DFT results

crystal  space group  system  functional  remark  result
Ba2Pt3  -  thin (110)-oriented layer, about 7 Å thick  DFT-r2SCAN  -  electronic DOS in a window of about ±0.2 eV centered on the Fermi energy 0.476 states/eV per atom
hcp Sn  P63/mmc  (10-11) surface, 10.2 Å film  LDA (VWN)  -  electronic DOS in a window of about ±0.2 eV centered on the Fermi energy 0.632 states/eV per atom
orthorhombic ZrCoGe(001)  Pnma  3.6 Å film  DFT-r2SCAN  -  electronic DOS in a window of about ±0.2 eV centered on the Fermi energy 1.017 states/eV per atom
monoclinic TaMoS2Te2  Pm  two-dimensional (2D) nanosheet, 1 layer  DFT (LDA)  -  electronic DOS in a window of about ±0.2 eV centered on the Fermi energy 0.669 states/eV per atom
YAgSn  -  thin (10-10)-oriented layer, about 8 Å thick, with Au for the outermost Ag  SOGGA  -  electronic DOS in a window of about ±0.2 eV centered on the Fermi energy 0.627 states/eV per atom
monoclinic LaGa3(001)  C2/m  20.8 Å film  BEEF-vdW  -  electronic DOS in a window of about ±0.2 eV centered on the Fermi energy 0.330 states/eV per atom
tetragonal CaMg2Cu4(100)  I4/mmm  6.6 Å film  DFT-HSE06  doubtful  electronic DOS in a window of about ±0.2 eV centered on the Fermi energy 0.419 states/eV per atom
MoAlSb  -  thin (100)-oriented layer, about 9 Å thick, with Tl for the outermost Al  vdW-DF3-opt1  -  electronic DOS in a window of about ±0.2 eV centered on the Fermi energy 0.724 states/eV per atom
Hf2PdCu  P4/mmm  (110) surface, 6.9 Å film  DFT-HSE06  -  electronic DOS in a window of about ±0.2 eV centered on the Fermi energy 0.893 states/eV per atom
monoclinic Ba2CaNbO6(010)  C2/m  11.9 Å film  DFT (LDA)  -  electronic DOS in a window of about ±0.2 eV centered on the Fermi energy 0.925 states/eV per atom
monoclinic NbW2S5Te  Cm  two-dimensional (2D) nanosheet, 1 layer  r2SCAN+D3(BJ)  -  electronic DOS in a window of about ±0.2 eV centered on the Fermi energy 0.331 states/eV per atom
tetragonal Y4ScAs5(001)  I4/m  8.5 Å film  DFT-r2SCAN  -  electronic DOS in a window of about ±0.2 eV centered on the Fermi energy 0.043 states/eV per atom
cubic Sc6Ga2N(111)  Fm-3m  10.0 Å film  DFT-r2SCAN  -  electronic DOS in a window of about ±0.2 eV centered on the Fermi energy 1.068 states/eV per atom
tetragonal VMo  P4/nmm  -  DFT-r2SCAN  -  electronic DOS in a window of about ±0.2 eV centered on the Fermi energy 0.745 states/eV per atom; ⟨v_F⟩ 5.640 10⁵ m/s
AgCrTe2  R-3m  (10-10) surface, 3.4 Å film  DFT-r2SCAN  -  electronic DOS in a window of about ±0.2 eV centered on the Fermi energy 0.542 states/eV per atom; spin polarisation of the electronic states near the Fermi level 70.35 %; highest spin moment of any atom 3.648 μB
monoclinic Hf2TaSe6  C2/m  two-dimensional (2D) nanosheet, 1 layer  r2SCAN-L  -  electronic DOS in a window of about ±0.2 eV centered on the Fermi energy 0.335 states/eV per atom